MnHfNi2O6 (R3) was studied in PET-OMat-S (machine-learned potential) (remark: not the ground state), where its shear modulus (Hill average) equals 79.37 GPa, its Young's modulus (Hill average) equals 205.1 GPa, its elastic constant C11 equals 299.8 GPa, its elastic constant C12 equals 139.0 GPa, its elastic constant C13 equals 103.1 GPa and its elastic constant C33 equals 218.1 GPa. Within PET-OMat-S (machine-learned potential), TiMoN2 (P-6m2) is found to have a shear modulus (Hill average) of 159.2 GPa, a Young's modulus (Hill average) of 404.2 GPa, an elastic constant C11 of 508.0 GPa, an elastic constant C12 of 181.7 GPa, an elastic constant C13 of 172.7 GPa and an elastic constant C33 of 559.6 GPa. Within PET-OMAD-S (machine-learned potential), Pb4ZnSe4S4 (R3m) is found to have a shear modulus (Hill average) of 7.37 GPa, a Young's modulus (Hill average) of 20.56 GPa, an elastic constant C11 of 48.56 GPa, an elastic constant C12 of 27.79 GPa, an elastic constant C13 of 23.19 GPa and an elastic constant C33 of 49.50 GPa. Sc5TiN6 (P-3m1) was studied in PET-OMat-S (machine-learned potential), where its shear modulus (Hill average) equals 157.8 GPa, its Young's modulus (Hill average) equals 375.6 GPa, its elastic constant C11 equals 417.2 GPa, its elastic constant C12 equals 99.48 GPa, its elastic constant C13 equals 90.41 GPa and its elastic constant C33 equals 426.0 GPa. InB2AsBi2 (Cm) was studied in PET-OMAD-S (machine-learned potential), where its shear modulus (Hill average) equals 32.22 GPa, its Young's modulus (Hill average) equals 83.53 GPa, its Poisson's ratio (Hill average) equals 0.296, its longitudinal speed of sound in a polycrystal equals 3.749 km/s, its transverse speed of sound in a polycrystal equals 2.017 km/s and its elastic Debye temperature equals 239.3 K. Within PET-MAD-S 1.6 (machine-learned potential), ordered Hf0.5Zr0.5S1.75Se0.25 (Cm) is found to have a shear modulus (Hill average) of 29.05 GPa, a Young's modulus (Hill average) of 71.59 GPa, a Poisson's ratio (Hill average) of 0.232, a longitudinal speed of sound in a polycrystal of 4.129 km/s, a transverse speed of sound in a polycrystal of 2.438 km/s and an elastic Debye temperature of 279.3 K. LaAgCs2Cl6 (Fm-3m) was studied in PET-MAD-S 1.6 (machine-learned potential), where its shear modulus (Hill average) equals 8.81 GPa, its Young's modulus (Hill average) equals 23.56 GPa, its elastic constant C11 equals 40.12 GPa, its elastic constant C12 equals 16.13 GPa, its elastic constant C44 equals 7.15 GPa and its Poisson's ratio (Hill average) equals 0.337. K4HI3 (P4/mmm) was studied in PBE+D3, where its shear modulus (Hill average) equals 5.85 GPa, its Young's modulus (Hill average) equals 15.05 GPa, its elastic constant C11 equals 18.33 GPa, its elastic constant C12 equals 10.94 GPa and its elastic constant C13 equals 3.88 GPa. ε-dititanium nitride (P4_2/mnm) was studied in MACE-MPA-0 (machine-learned potential), where its shear modulus (Hill average) equals 113.9 GPa, its Young's modulus (Hill average) equals 288.6 GPa, its elastic constant C11 equals 303.8 GPa, its elastic constant C12 equals 154.8 GPa, its elastic constant C13 equals 128.5 GPa and its elastic constant C33 equals 436.9 GPa. sodium hexafluoroantimonate (NaSbF6) (Fm-3m) was studied in PET-OMAD-S (machine-learned potential), where its shear modulus (Hill average) equals 8.98 GPa, its Young's modulus (Hill average) equals 23.47 GPa, its elastic constant C11 equals 50.42 GPa, its elastic constant C12 equals 5.17 GPa, its elastic constant C44 equals 4.28 GPa and its Poisson's ratio (Hill average) equals 0.307. Within MACE-MPA-0 (machine-learned potential), Sn6S5Se (P-3m1) is found to have a shear modulus (Hill average) of 20.47 GPa, a Young's modulus (Hill average) of 54.69 GPa, an elastic constant C11 of 81.41 GPa, an elastic constant C12 of 37.10 GPa, an elastic constant C13 of 47.81 GPa and an elastic constant C33 of 71.64 GPa. Within r2SCAN+rVV10, MgCr2S4 (Fd-3m) (at 5 GPa) is found to have a shear modulus (Hill average) of 30.73 GPa, a Young's modulus (Hill average) of 84.56 GPa, an elastic constant C11 of 134.9 GPa, an elastic constant C12 of 103.0 GPa, an elastic constant C44 of 47.58 GPa and a largest spin moment on one atom of 3.026 μB.